First-principles data

According to SCAN, WVSi2C4 (P3m1) has a DOS within ~0.2 eV of EF of 0.298 states/eV per atom.
According to DFT-HSE06, VTiC2 (P4/mmm) has a calculated energy band gap of 0.00 eV.
According to SOGGA, Ir5Cr (Cmmm) has a net magnetization of 0.13 μB/atom.
According to BEEF-vdW, ZnLa2O4 (I4/mmm) has a ΘD (elastic) of 383.5 K.
At the PET-OMat-S (machine-learned potential) level, ScYCS (R3m) shows a softest optical mode frequency at q = 0 (negative if unstable) of 160.6 cm^-1.
At the DFT-PBEsol level, Cu2Pd (C2/m) (+1.2% uniaxial strain along [100]) shows a softest optical mode frequency at q = 0 (negative if unstable) of 110.1 cm^-1.
According to DFT-HSE06, Nb2SrBa3O9 (P-3m1) (-4.5% biaxial strain in the (10-10) plane, other dimensions held) has a calculated minimum direct band gap of 4.636 eV, an energy relative to the unstrained structure of 50.62 meV/atom and an average in-plane stress (tensile positive) of -13.34 GPa.
At the DFT-r2SCAN level, ordered Sc0.5Al0.5N (I41/amd) (remark: without LO-TO splitting) shows a top zone-centre optical mode of 654 cm^-1.
At the PET-MAD-S 1.6 (machine-learned potential) level, Ga2Te3 (I41md) shows a mean atomic volume of 35.3 Å3/atom.
According to DFT-r2SCAN, PdBaO3 (P63/mmc) has a crystallographic density Dx of 6.542 g/cc, a mean nearest-neighbour distance of 2.182 angstrom, an a-axis lattice constant of 5.704 angstrom, a unit-cell parameter c of 5.257 angstrom and an average distance d_avg from Pd to the 6 nearest atoms of 2.014 angstrom.
According to DFT-PBEsol, Zn2NaRbP2 (P-3m1) has a mean atomic volume of 22.5 Å3/atom.
At the DFT-PBEsol level, ordered In0.2Al0.8Sb (Imm2) shows a harmonic mean of the directional hole effective masses of 0.162 m_e, a G_VRH of 27.20 GPa, a VRH Young's modulus of 69.36 GPa, a νH of 0.275 and an empirical-model Hv of 4.107 GPa.
According to DFT-r2SCAN, SnAg2Pd3 (P2/m) has a mean atomic volume of 16.5 Å3/atom.
According to PET-OMat-S (machine-learned potential), Al3Ru4Ge (Pmmm) has a G_VRH of 102.8 GPa, a VRH Young's modulus of 263.3 GPa, a νH of 0.281, a polycrystalline longitudinal sound velocity of 6.297 km/s, a polycrystalline shear wave velocity of 3.474 km/s and a ΘD (elastic) of 482.9 K.
According to DFT-PBEsol, GaNiF6 (R-3) has a net magnetization of 0.12 μB/atom.
At the r2SCAN+SOC level, Zr2RuSi2 (Immm) (+1% uniaxial strain along [001]) shows a calculated energy band gap of 0.00 eV.